{"compound": "Nb5Mn4Ru", "space_group": "P4/mmm", "system": "(110) surface, 6.5 Å film", "method": "HISS", "magnetization M [μB/atom]": 0.6}
{"compound": "NaMn3O6(100) slab", "space_group": "C2/m, no. 12", "system": "9.4 Å thick film", "method": "LDA+U", "magnetization M [μB/atom]": 1.0}